## chalcopyrite CdSnP2 [I-42d, tetragonal], H interstitial, in the growth that favours it most
r2SCAN+rVV10 with HSE06 band edges results
remark: further charges may be stable
formation energy with Fermi level in mid gap: 1.23 eV

## baddeleyite (ZrO2), Ta substitutional on Zr, in the growth that favours it most
r2SCAN with HSE06 band edges results
remark: further charges may be stable
formation energy with Fermi level in mid gap: -1.17 eV